With LAK on r²SCAN geometries, we obtain for an In atom (neighbours O at 2.13, 2.18, 2.20 and 2.33 Å; nearest metal Zn at 3.07 Å; 2.33 Å from the defect) with the most spin in its sphere at an O vacancy with one H 2.5 Å away (charge 0; as H on metal; the missing O was bonded to 2 In and 2 Zn; the metals nearest to the vacant site are In at 2.3 Å, Zn at 2.4 Å, Zn at 2.4 Å, In at 2.8 Å and Zn at 2.9 Å) in amorphous form of InGaZnO4 (remark: not checked against measurements; a learned potential made the glass; it may ionize in a larger cell; the isotropic part lacks core polarization; this form is never the stable one in HSE06) an isotropic hyperfine constant A_iso of ¹¹⁵In of 5445 MHz, a ¹¹⁵In HFCC (smallest-magnitude principal component) of 5402 MHz, a ¹¹⁵In hyperfine coupling tensor principal component (intermediate in magnitude) of 5410 MHz and a largest-magnitude eigenvalue of the In-115 hyperfine matrix of 5522 MHz.
With r2SCAN, we obtain for an In atom (neighbours O at 2.08, 2.10, 2.10, 2.20, 2.25 and 2.26 Å; nearest metal Ga at 2.99 Å; 6.74 Å from the defect) at an O vacancy holding one H (charge 0; as H on metal; the missing O was bonded to 1 In, 2 Ga and 1 Zn; nearest metals Ga at 1.8 Å, Ga at 2.2 Å, In at 2.4 Å, Zn at 2.9 Å and Ga at 3.6 Å) in non-crystalline In–Ga–Zn oxide with [In]:[Ga]:[Zn] = 2:3:1 (remark: not checked against measurements; a learned potential made the glass; it may ionize in a larger cell; this method's Ga and In couplings were 30 to 70% too small in two measured radicals; the isotropic part lacks core polarization; this form is never the stable one in HSE06) an isotropic hyperfine constant A_iso of ¹¹⁵In of 173 MHz, a ¹¹⁵In HFCC (smallest-magnitude principal component) of 171 MHz, a ¹¹⁵In hyperfine coupling tensor principal component (intermediate in magnitude) of 171 MHz and a largest-magnitude eigenvalue of the In-115 hyperfine matrix of 176 MHz.
Calculations on an In atom (neighbours O at 2.06, 2.07, 2.10, 2.15 and 2.34 Å; nearest metal Ga at 2.97 Å; 4.13 Å from the defect) at an O vacancy with one H 3.1 Å away (charge 0; as H on metal; the missing O was bonded to 1 In, 1 Ga and 2 Zn; the metals nearest to the vacant site are Zn at 1.9 Å, In at 2.2 Å, In at 2.4 Å, Ga at 2.7 Å and Ga at 3.4 Å) in amorphous In-Ga-Zn oxide (In:Ga:Zn = 4:2:3) with HSE06 on r²SCAN geometries (remark: not checked against measurements; a learned potential made the glass; it may ionize in a larger cell; this method's Ga and In couplings were 30 to 70% too small in two measured radicals; the isotropic part lacks core polarization; this form is never the stable one in HSE06) yield an isotropic hyperfine constant A_iso of ¹¹⁵In of 121 MHz, a ¹¹⁵In HFCC (smallest-magnitude principal component) of 117 MHz, a ¹¹⁵In hyperfine coupling tensor principal component (intermediate in magnitude) of 118 MHz and a largest-magnitude eigenvalue of the In-115 hyperfine matrix of 128 MHz.
With HSE06 on r²SCAN geometries, we obtain for an In atom (neighbours O at 2.04, 2.08, 2.08 and 2.18 Å; H at 2.43 Å; nearest metal In at 2.99 Å; 2.21 Å from the defect) at an O vacancy holding one H (charge 0; as H on metal; the missing O was bonded to 3 In; nearest metals In at 2.1 Å, In at 2.1 Å, In at 2.2 Å, In at 3.1 Å and Zn at 3.5 Å) in amorphous InZnO_x (In/Zn = 5/1) (remark: not checked against measurements; a learned potential made the glass; the structure isn't a minimum in HSE06; it may ionize in a larger cell; this method's Ga and In couplings were 30 to 70% too small in two measured radicals; the isotropic part lacks core polarization; this form is never the stable one in HSE06) an isotropic hyperfine constant A_iso of ¹¹⁵In of 725 MHz, a ¹¹⁵In HFCC (smallest-magnitude principal component) of 684 MHz, a ¹¹⁵In hyperfine coupling tensor principal component (intermediate in magnitude) of 688 MHz and a largest-magnitude eigenvalue of the In-115 hyperfine matrix of 802 MHz.